Computed values

Calculations on the etch step (*O)Si(CH3)3 + HCl(g) + H2O(g) → (*O)SiCl(CH3)2 + CH4(g) + H2O(g) (HCl replacing CH3, with H2O as the proton's relay) on α-cristobalite SiO2(101) with 2.4 OSiMe3 and 2.4 OH per nm² (1.63 nm² cell) with HSE06-D3(BJ)//r²SCAN+rVV10 (remark: not checked against measurements) yield a ΔE_co-ads of the two molecules prior to reaction (negative means binding) of -1.22 eV, a reaction energy from the separated reactants to the separated products of -1.24 eV, a reaction energy from the separated reactants to the adsorbed products, before desorption of -1.73 eV and an energy required to desorb both product molecules into the gas phase of 0.49 eV.